Calculated properties

crystal & symmetry & case & functional & remark & result & experiment \\
\hline
In$_3$Al$_2$GaN$_6$ (indium aluminum gallium nitride) & C2/m & - & PBEsol & - & calculated band-gap energy 0.99 eV & - \\
Sr$_4$SeS$_3$ & Pm$\bar{3}$m & - & PBE & - & calculated band-gap energy 2.43 eV & - \\
Pt$_4$SSe$_3$Te$_4$ & P3m1 & neutral Se antisite on the Pt site (site 1 of 4), supercell of 36 atoms & PBE+D3(BJ) & - & mean outward relaxation of the nearest neighbours around the defect 0.162 Å; maximum host-atom displacement Δr$_{max}$ 0.195 Å & - \\
Zn$_4$SnGeSi$_2$O$_{12}$ & R3 & - & PBEsol & - & average electron effective mass 0.26 m₀ & - \\
Ba2TiTaO6 & P4/mmm & neutral O interstitial, 30-atom cell & PBEsol & - & maximum host-atom displacement Δr$_{max}$ 1.026 Å & - \\
In$_3$GaS$_4$ (indium gallium sulfide) & - & two-dimensional (2D) nanosheet & PBEsol & doubtful & valence band maximum below the vacuum level 6.24 eV & - \\
BaPbTi2O6 & Pmm2 & N substituting for O (site 4 of 4), 16.7% N & PBEsol & - & cell spin magnetic moment 1 μB; largest local magnetic moment (spin contribution) 0.600 μB & - \\
CdPbO2 & P4mm & sheet, 1 layer & PBE0@PBE & - & calculated E$_g$^dir 4.736 eV & - \\
TiW & Cmmm & - & PBEsol & - & V/N 15.6 A^3/atom & - \\
In2O3 & Pbcn & (010) surface, 11.0 Å film & PBEsol & - & electron affinity (EA) 6.10 eV & In2O3 (Ia-3): electron affinity 4.45 eV \\
Bi$_2$InSbTe$_6$ & Pm & - & PET-OMAD-S+D3(BJ) (machine-learned potential) & - & V/N 30.2 A^3/atom & - \\
β-gallia & - & (100)-oriented surface, 12.1 Å thin film & HSE06@PBE & - & valence band maximum below the vacuum level 8.40 eV & - \\